Simulation summary

[DFT-PBEsol] tetragonal Ir₄Sc₃Ti [P4/mmm], (110) face, d_slab = 8.7 Å: surface energy per unit area = 2.1 J/m^2
[DFT-r2SCAN] monoclinic Ag₃Au₂Zn₆ [C2/m], (001) face, d_slab = 10.0 Å: surface energy per unit area = 0.9 J/m^2
[DFT-HSE06] tetragonal LiN₂U [I4₁/amd], (001) face, d_slab = 16.5 Å (remark: doubtful: it includes the strain energy of another functional's geometry): surface energy per unit area = 0.8 J/m^2
[optB88-vdW] tetragonal C₂NbTi [P4/mmm], (110) face, d_slab = 4.4 Å (remark: doubtful: it includes the strain energy of another functional's geometry): surface energy per unit area = 1.9 J/m^2
[DFT-r2SCAN] Cd2ZnTe3 [C2], (100) surface, 20.2 Å film: surface energy per unit area = 0.3 J/m^2
[r²SCAN+rVV10] monoclinic Se₃Tl₂Zr [P2₁/m], (010) face, d_slab = 4.0 Å (remark: doubtful: it includes the strain energy of another functional's geometry): surface energy per unit area = 0.4 J/m^2
[DFT-r2SCAN] Mg2Ru2Sn [P4/mbm], (100) surface, 9.9 Å film: surface energy per unit area = 1.6 J/m^2
[DFT-r2SCAN] tetragonal AsScY [P4/nmm], (001) face, d_slab = 15.5 Å: surface energy per unit area = 1.0 J/m^2